- manganese(II) sulfide (MnS) (I-4m2), point defect Fe<sub>Mn</sub>, 1 of 16 replaced: DFT-PBEsol cell spin magnetic moment 1 μB, maximum spin magnetic moment on a single atom 3.768 μB